Ta5Ge3 (I4/mcm), interstitial F / r2SCAN / interstitial fluorine binding energy: 0.75 eV / volume occupied by a single inserted F atom: 11.7 Å^3 / Δμ_tot of the cell upon incorporation of a single F atom: 0.00 Bohr magnetons
WC-type NbN, Fᵢ center / r2SCAN / interstitial fluorine binding energy: -0.45 eV / volume occupied by a single inserted F atom: 10.5 Å^3 / Δμ_tot of the cell upon incorporation of a single F atom: 0.00 Bohr magnetons
hexagonal Pd₂Si, Fᵢ center / r2SCAN / interstitial fluorine binding energy: 1.35 eV / volume occupied by a single inserted F atom: 15.2 Å^3 / Δμ_tot of the cell upon incorporation of a single F atom: 0.00 Bohr magnetons
Pr3Th5As8 (R-3m), interstitial F / r2SCAN+rVV10 (remark: 4f moments left out) / interstitial fluorine binding energy: 3.98 eV / volume occupied by a single inserted F atom: 7.3 Å^3 / Δμ_tot of the cell upon incorporation of a single F atom: 0.00 Bohr magnetons
La₃Ni₂Cu₃ (Cmcm, No. 63), Fᵢ center / r2SCAN / interstitial fluorine binding energy: 5.18 eV / volume occupied by a single inserted F atom: 4.1 Å^3 / Δμ_tot of the cell upon incorporation of a single F atom: 0.00 Bohr magnetons
FeIr₂ (Immm, No. 71), Fᵢ center / r2SCAN / interstitial fluorine binding energy: -1.14 eV / volume occupied by a single inserted F atom: 13.9 Å^3 / Δμ_tot of the cell upon incorporation of a single F atom: 2.41 Bohr magnetons
Zr₃Al₃C₅ (P6₃/mmc, No. 194), Fᵢ center / PBEsol (remark: sensitive to the k-mesh) / interstitial fluorine binding energy: 1.07 eV
Nb₄O₅ (P4₂/nmc, No. 137), Fᵢ center / r2SCAN (remark: may include the filling of a band) / interstitial fluorine binding energy: 2.00 eV
ε-Ag₃Sn, Fᵢ center / r2SCAN / interstitial fluorine binding energy: 1.90 eV / volume occupied by a single inserted F atom: 18.5 Å^3 / Δμ_tot of the cell upon incorporation of a single F atom: 0.00 Bohr magnetons
Y₄ZnSi₃ (Pmm2, No. 25), Fᵢ center / r2SCAN / interstitial fluorine binding energy: 4.92 eV / volume occupied by a single inserted F atom: 5.8 Å^3 / Δμ_tot of the cell upon incorporation of a single F atom: -0.12 Bohr magnetons
Zr₃Ni₆Al₂ (Im-3m, No. 229), Fᵢ center / r2SCAN / interstitial fluorine binding energy: 4.55 eV / volume occupied by a single inserted F atom: 2.1 Å^3 / Δμ_tot of the cell upon incorporation of a single F atom: 0.00 Bohr magnetons
Ba₄HfO₆ (R-3c, No. 167), Fᵢ center / r2SCAN / interstitial fluorine binding energy: 2.27 eV / volume occupied by a single inserted F atom: 14.1 Å^3 / Δμ_tot of the cell upon incorporation of a single F atom: 1 Bohr magnetons
ZrAl4C4 (P-3m1), interstitial F / PBEsol / interstitial fluorine binding energy: 1.31 eV / volume occupied by a single inserted F atom: 6.9 Å^3 / Δμ_tot of the cell upon incorporation of a single F atom: 0.00 Bohr magnetons
Hf₃ZrN (Cm, No. 8), Fᵢ center / r2SCAN / interstitial fluorine binding energy: 3.90 eV / volume occupied by a single inserted F atom: 3.7 Å^3 / Δμ_tot of the cell upon incorporation of a single F atom: 0.00 Bohr magnetons
ordered InAs₀.₇₅P₀.₂₅ (P-43m, No. 215), Fᵢ center / r2SCAN (remark: may include the filling of a band) / interstitial fluorine binding energy: 2.36 eV
Ta₄GaC₃ (P6₃/mmc, No. 194), Fᵢ center / r2SCAN / interstitial fluorine binding energy: 2.14 eV / volume occupied by a single inserted F atom: 6.6 Å^3 / Δμ_tot of the cell upon incorporation of a single F atom: 0.00 Bohr magnetons
V4GaC3 (P63/mmc), interstitial F / r2SCAN / interstitial fluorine binding energy: 1.33 eV / volume occupied by a single inserted F atom: 7.6 Å^3 / Δμ_tot of the cell upon incorporation of a single F atom: 0.00 Bohr magnetons
Hf₂V₂C₃ (C2/m, No. 12), Fᵢ center / r2SCAN / interstitial fluorine binding energy: 2.68 eV / volume occupied by a single inserted F atom: 8.8 Å^3 / Δμ_tot of the cell upon incorporation of a single F atom: 0.00 Bohr magnetons
Ba4AlSi3 (Pmm2), interstitial F / r2SCAN / interstitial fluorine binding energy: 5.50 eV / volume occupied by a single inserted F atom: 13.7 Å^3 / Δμ_tot of the cell upon incorporation of a single F atom: 0.26 Bohr magnetons
Ca₃Pd₄Bi₈ (Pbam, No. 55), Fᵢ center / r2SCAN+rVV10 / interstitial fluorine binding energy: 3.41 eV / volume occupied by a single inserted F atom: 8.4 Å^3 / Δμ_tot of the cell upon incorporation of a single F atom: 0.00 Bohr magnetons
BaZnBiAs (I4/mmm, No. 139), Fᵢ center / r2SCAN+rVV10 / interstitial fluorine binding energy: 3.51 eV / volume occupied by a single inserted F atom: 15.7 Å^3 / Δμ_tot of the cell upon incorporation of a single F atom: 0.00 Bohr magnetons
B2 MnNi, Fᵢ center / r2SCAN (remark: with a doubt in its output) / interstitial fluorine binding energy: 0.26 eV
Ti₃Pt₇ (C2/m, No. 12), Fᵢ center / r2SCAN / interstitial fluorine binding energy: 0.57 eV / volume occupied by a single inserted F atom: 12.1 Å^3 / Δμ_tot of the cell upon incorporation of a single F atom: 0.00 Bohr magnetons
thortveitite-type Sc₂Ge₂O₇, Fᵢ center / r2SCAN / interstitial fluorine binding energy: 0.36 eV / volume occupied by a single inserted F atom: -4.9 Å^3 / Δμ_tot of the cell upon incorporation of a single F atom: 1 Bohr magnetons
Zr₂TiC₂ (C2/m, No. 12), Fᵢ center / r2SCAN / interstitial fluorine binding energy: 4.57 eV / volume occupied by a single inserted F atom: 3.1 Å^3 / Δμ_tot of the cell upon incorporation of a single F atom: 0.00 Bohr magnetons
ordered Ta₀.₄Nb₀.₆ (Fmmm, No. 69), Fᵢ center / r2SCAN / interstitial fluorine binding energy: 2.52 eV / volume occupied by a single inserted F atom: 10.8 Å^3 / Δμ_tot of the cell upon incorporation of a single F atom: 0.00 Bohr magnetons
La₈Ge₅Bi (I-4, No. 82), Fᵢ center / PBEsol / interstitial fluorine binding energy: 4.37 eV / volume occupied by a single inserted F atom: 11.8 Å^3 / Δμ_tot of the cell upon incorporation of a single F atom: 0.00 Bohr magnetons
Zr₄CN₃ (R-3m, No. 166), Fᵢ center / r2SCAN / interstitial fluorine binding energy: 0.62 eV / volume occupied by a single inserted F atom: 11.2 Å^3 / Δμ_tot of the cell upon incorporation of a single F atom: 0.00 Bohr magnetons
ZrTa₂C (Cmmm, No. 65), Fᵢ center / r2SCAN / interstitial fluorine binding energy: 2.08 eV / volume occupied by a single inserted F atom: 10.0 Å^3 / Δμ_tot of the cell upon incorporation of a single F atom: 0.00 Bohr magnetons
Hf₄CN (I4₁md, No. 109), Fᵢ center / r2SCAN / interstitial fluorine binding energy: 3.37 eV / volume occupied by a single inserted F atom: 3.1 Å^3 / Δμ_tot of the cell upon incorporation of a single F atom: 0.00 Bohr magnetons
HgCd₅O₆ (C2/m, No. 12), Fᵢ center / r2SCAN (remark: with the framework broken) / interstitial fluorine binding energy: -0.03 eV
Y₂(CN₂)₃ (C2/m, No. 12), Fᵢ center / r2SCAN (remark: may include the filling of a band) / interstitial fluorine binding energy: 2.17 eV